Computed values

AlCu4Ti5 (space group P4/mmm), constrained to the Ti5Ru4Al lattice / DFT-r2SCAN / average nearest-neighbor distance: 2.658 Å / Cu-site bond length averaged over the 8 nearest neighbours: 2.647 Å
URe2 (space group Cmcm), +3% biaxial strain in the (001) plane, other dimensions held / DFT-r2SCAN / average nearest-neighbor distance: 2.636 Å / d_min(U–first shell): 2.654 Å / longest U–neighbour distance in the first coordination sphere: 2.654 Å
Sb2Zn3 (space group C2/m), (010)-plane biaxial strain: +2.4%, cell clamped out of plane / DFT-r2SCAN / average nearest-neighbor distance: 2.590 Å / d_min(Sb–first shell): 2.600 Å / longest Sb–neighbour distance in the first coordination sphere: 3.662 Å
Be2Cd3STe4 (space group Cm), +3% shear deformation between [010] and [100] / DFT-HSE06 / average nearest-neighbor distance: 2.476 Å / d_min(Cd–first shell): 2.563 Å / longest Cd–neighbour distance in the first coordination sphere: 2.864 Å
InAl4P4Sb (space group Imm2), on the lattice of InAl4P4As / DFT-r2SCAN / average nearest-neighbor distance: 2.391 Å / Sb-site bond length averaged over the 4 nearest neighbours: 2.627 Å
V5C4N (space group R-3m), on the lattice of Nb5C4N / DFT-r2SCAN (remark: doubtful) / average nearest-neighbor distance: 2.224 Å / V-site bond length averaged over the 6 nearest neighbours: 2.235 Å
AuC2Pd5 (space group C2), constrained to the NiPd5C2 lattice / DFT-r2SCAN / average nearest-neighbor distance: 2.027 Å / Au-site bond length averaged over the 2 nearest neighbours: 2.094 Å
Bi2Cr2Ra (space group I4/mmm), (110)-plane biaxial strain: +2%, cell clamped out of plane / DFT-PBEsol / average nearest-neighbor distance: 2.990 Å / d_min(Bi–first shell): 2.794 Å / longest Bi–neighbour distance in the first coordination sphere: 2.794 Å
ordered Sn0.125Si0.875 (space group R-3m), constrained to the GeSi7 lattice / DFT-r2SCAN / average nearest-neighbor distance: 2.336 Å / Sn-site bond length averaged over the 4 nearest neighbours: 2.632 Å
AlCo7 (space group Fm-3m), (001)-plane biaxial strain: +2.25%, cell clamped out of plane / DFT-PBEsol / average nearest-neighbor distance: 2.493 Å / d_min(Al–first shell): 2.493 Å / longest Al–neighbour distance in the first coordination sphere: 2.521 Å
V2AlB2 (space group Cmmm), on the lattice of Mn2AlB2 / DFT-PBEsol / average nearest-neighbor distance: 1.992 Å / V-site bond length averaged over the 6 nearest neighbours: 2.134 Å
Cu2S4Si (space group I-42m), constrained to the Cu2SiSe4 lattice / DFT-r2SCAN / average nearest-neighbor distance: 2.212 Å / S-site bond length averaged over the 3 nearest neighbours: 2.277 Å
BiNiPd6 (space group P4/mmm), +2% [001] uniaxial strain, lateral dimensions fixed / DFT-PBEsol / average nearest-neighbor distance: 2.723 Å / d_min(Pd–first shell): 2.693 Å / longest Pd–neighbour distance in the first coordination sphere: 2.899 Å
Ag4Cu3Al (space group I4/mmm), on the lattice of Pt4Cu3Al / DFT-r2SCAN / average nearest-neighbor distance: 2.620 Å / Ag-site bond length averaged over the 12 nearest neighbours: 2.692 Å
Bi-I, +1.5% [11-20] uniaxial strain, lateral dimensions fixed / DFT-r2SCAN / average nearest-neighbor distance: 3.082 Å / d_min(Bi–first shell): 3.082 Å / longest Bi–neighbour distance in the first coordination sphere: 3.665 Å
AlAs5Ga6N2 (space group Cm), constrained to the Ga6AlN2P5 lattice / DFT-r2SCAN / average nearest-neighbor distance: 2.167 Å / As-site bond length averaged over the 4 nearest neighbours: 2.348 Å
CaSb (space group P6_3/mmc), (0001)-plane biaxial strain: +4.5%, cell clamped out of plane / DFT-r2SCAN (remark: doubtful: the k-mesh, or the interpolation on it, may be too coarse) / average nearest-neighbor distance: 3.303 Å / d_min(Ca–first shell): 3.324 Å / longest Ca–neighbour distance in the first coordination sphere: 3.324 Å
Al2Cu3Mn (space group P4/mmm), constrained to the MnRu3Al2 lattice / DFT-PBEsol / average nearest-neighbor distance: 2.548 Å / avg. 1NN shell distance (Cu site): 2.698 Å
CoRu5Sn6 (space group C2/m), +2.4% biaxial strain in the (001) plane, other dimensions held / DFT-PBEsol / average nearest-neighbor distance: 2.703 Å / d_min(Ru–first shell): 2.679 Å / longest Ru–neighbour distance in the first coordination sphere: 2.889 Å
AgAl (space group Pm-3m), constrained to the AgIn lattice / DFT-r2SCAN / average nearest-neighbor distance: 2.997 Å / Al-site bond length averaged over the 8 nearest neighbours: 2.997 Å
ordered In0.75Ga0.25Se0.75S0.25 (space group Cm), (100)-plane biaxial strain: +2%, cell clamped out of plane / HSE06+D3 / average nearest-neighbor distance: 2.548 Å / d_min(Se–first shell): 2.479 Å / longest Se–neighbour distance in the first coordination sphere: 2.673 Å
Fe4PtPd (space group F-43m), spins up-up-down-down / DFT-PBEsol / average nearest-neighbor distance: 2.485 Å
Ga2AlPTe3 (space group Cm), on the lattice of Ga2AlPSe3 / DFT-r2SCAN / average nearest-neighbor distance: 2.394 Å / avg. 1NN shell distance (Te site): 2.538 Å
Se2Ti (space group R-3m), (0001)-plane biaxial strain: +2.4%, cell clamped out of plane / r2SCAN+D3(BJ) / average nearest-neighbor distance: 2.568 Å / d_min(Se–first shell): 2.568 Å / longest Se–neighbour distance in the first coordination sphere: 2.568 Å
Al3Co2Fe2Si (space group P4/mmm), +2% [001] uniaxial strain, lateral dimensions fixed / DFT-PBEsol / average nearest-neighbor distance: 2.417 Å / d_min(Fe–first shell): 2.436 Å / longest Fe–neighbour distance in the first coordination sphere: 2.472 Å
InMg3Pb2Pd2Ru (space group Amm2), constrained to the Mg3RuPd2InGe2 lattice / DFT-r2SCAN / average nearest-neighbor distance: 2.679 Å / Pb-site bond length averaged over the 4 nearest neighbours: 2.659 Å
TiAg2Al (space group P4/mmm), on the lattice of TiCu2Al / DFT-r2SCAN / average nearest-neighbor distance: 2.576 Å / Ag-site bond length averaged over the 13 nearest neighbours: 2.726 Å
TaC (space group Cmcm), on the lattice of TaB / DFT-r2SCAN / average nearest-neighbor distance: 2.069 Å / C-site bond length averaged over the 2 nearest neighbours: 2.174 Å
ordered Ge1.5Si1.5N4 (space group R3), constrained to the Zr3Si3N8 lattice / DFT-r2SCAN / average nearest-neighbor distance: 1.796 Å / Ge-site bond length averaged over the 4 nearest neighbours: 1.938 Å
AgF5Mg2 (space group Cmcm), (001)-plane biaxial strain: +2%, cell clamped out of plane / DFT-HSE06 / average nearest-neighbor distance: 2.067 Å / d_min(Ag–first shell): 2.456 Å / longest Ag–neighbour distance in the first coordination sphere: 2.460 Å
As3BiY4 (space group Cmmm), constrained to the Y4Sb3Bi lattice / DFT-r2SCAN / average nearest-neighbor distance: 3.079 Å / As-site bond length averaged over the 6 nearest neighbours: 3.093 Å
Ba2Sr2Zn (space group I4/mmm), +2.25% [100] uniaxial strain, lateral dimensions fixed / DFT-r2SCAN / average nearest-neighbor distance: 3.804 Å / d_min(Zn–first shell): 3.549 Å / longest Zn–neighbour distance in the first coordination sphere: 3.549 Å